{"compound": "KAgH3", "space_group": "#139", "method": "BEEF-vdW", "ΔH_f [eV per atom]": 0.1}
{"compound": "MgGa2GeO6", "space_group": "R3", "method": "r²SCAN+D3(BJ)", "calculated E_g^dir [eV]": 4.136}
{"compound": "SrMgAsO4F", "space_group": "#15", "method": "r²SCAN+D3(BJ)-ATM", "effective mass of electrons [m0]": 0.47}
{"compound": "ScGa2AlN4", "space_group": "#38", "system": "-0.75% strain applied along the [100] axis", "method": "mBEEF", "atomic volume [Å³ per atom]": 12}
{"compound": "Ag5Pd", "space_group": "#155", "method": "PET-MAD-S 1.6 (machine-learned potential)", "atomic volume [Å³ per atom]": 17}
{"compound": "Cu2GaAlSe4", "space_group": "#82", "method": "TASK", "calculated band gap E_g [eV]": 1.6, "observed": "CuAl0.5Ga0.5Se2 (alloy): band gap 2.21 eV (single crystal, 10 K, from A exciton series, wavelength-modulated reflectivity)"}
{"compound": "Li2SiN2", "space_group": "I4/mmm", "method": "GGA-PBEsol", "hole eff. mass (directional harmonic avg.) [m0]": 1.293, "C11 [GPa]": 63.45, "C12 [GPa]": 23.96, "C13 [GPa]": 39.74, "C33 [GPa]": 152.1}
{"compound": "ZrP2O6F2", "space_group": "#164", "method": "DFT-LDA", "atomic volume [Å³ per atom]": 13}
{"compound": "GaAl3As2PSb", "space_group": "#8", "method": "DFT-LDA", "effective mass of electrons [m0]": 0.15}
{"compound": "D019 Ti3Sn", "space_group": "P63/mmc", "method": "r2SCAN meta-GGA", "softest optical mode frequency at q = 0 (negative if unstable) [cm-1]": 80.60}
{"compound": "rhombohedral Al4C3", "space_group": "#166", "system": "(11-20) biaxial strain, ε_∥ = +1.5%, ε_⊥ = 0", "method": "GGA-PBEsol", "energy relative to the unstrained structure [meV atom⁻¹]": 6.051, "average in-plane stress (tensile positive) [GPa]": 5.689}
{"compound": "TiCu3Zn4", "space_group": "P4/mmm", "method": "SevenNet-l3i5 (machine-learned potential)", "remark": "doubtful: it relaxed to a cell whose proportions differ from the given one's by over 8%", "softest optical mode frequency at q = 0 (negative if unstable) [cm-1]": 59.54}
{"compound": "Pd5Ge", "space_group": "#12", "method": "GGA-PBEsol", "softest optical mode frequency at q = 0 (negative if unstable) [cm-1]": 82.90}
{"compound": "In3PAs2", "space_group": "P3m1", "method": "HSE06 hybrid DFT", "remark": "doubtful: it includes the strain energy of another functional's geometry", "ΔH_f [eV per atom]": -0.3}
{"compound": "Rb2NaCaF6", "space_group": "#225", "system": "P = 6 GPa", "method": "HSE12s", "remark": "without LO-TO splitting", "maximum zone-center phonon frequency (no LO-TO splitting) [cm-1]": 481}
{"compound": "ZnAl2SeS3", "space_group": "#8", "method": "PET-OMat-S (machine-learned potential)", "ΔH_f [eV per atom]": -1.0}
{"compound": "KHgBiF6", "space_group": "#174", "method": "GGA-PBEsol", "ΔH_f [eV per atom]": -2.2}
{"compound": "Mn2InSn", "space_group": "#123", "method": "PET-OMat-S (machine-learned potential)", "remark": "not the ground state", "softest optical mode frequency at q = 0 (negative if unstable) [cm-1]": 65.17}
{"compound": "AuAg4In3", "space_group": "#187", "method": "GGA-PBEsol", "remark": "without LO-TO splitting", "maximum zone-center phonon frequency (no LO-TO splitting) [cm-1]": 171}
{"compound": "W3Rh", "space_group": "#223", "method": "SevenNet-0 (machine-learned potential)", "atomic volume [Å³ per atom]": 16}
{"compound": "Sn4Te5S", "space_group": "#12", "method": "rVV10", "mean interatomic distance between tellurium and its 3 nearest neighbouring atoms [Å]": 3.042, "mean interatomic distance between sulfur and its 3 nearest neighbouring atoms [Å]": 2.976}
{"compound": "HgZn3TeSe3", "space_group": "Pm", "method": "PET-MAD-S 1.6 (machine-learned potential)", "atomic volume [Å³ per atom]": 26}
{"compound": "Ca4La2AlInO2", "space_group": "I4/mmm", "method": "HSE06 hybrid DFT", "S-wave velocity of the polycrystalline material [km s⁻¹]": 3.281, "θ_D^el [K]": 373.7}
{"compound": "BaMgSe2", "space_group": "#63", "system": "same cell size and shape as BaMgS2", "method": "HSE06 hybrid DFT", "softest optical mode frequency at q = 0 (negative if unstable) [cm-1]": -49.37}